Simulation summary

1. am-InGaZnO4, O atom (bonded to 2 In and 1 Ga; 3.72 Å from the defect) at an O vacancy (charge 0; the missing O was bonded to 2 In and 1 Zn; nearest metals In at 1.8 Å, In at 1.8 Å, Zn at 2.9 Å, Zn at 3.4 Å and Ga at 3.6 Å): DFT-r2SCAN (remark: such values missed their lab check; a learned potential made the glass) ¹⁷O QCC (C_Q) 4.19 MHz, asymmetry parameter of the nuclear quadrupole interaction 0.28